LiTiRhPb [F-43m] by HSE → computed band gap 1.48 eV
Y4AgAl3, (110) film, about 10 Å thick by HISS → computed band gap 0.00 eV
(110) HfAuCuZn surface [F-43m, cubic], 4.5-Å-thick slab by MVS → computed band gap 0.00 eV
Cu8Ni4InSn3 [I4mm] by GGA-PBEsol → computed band gap 0.00 eV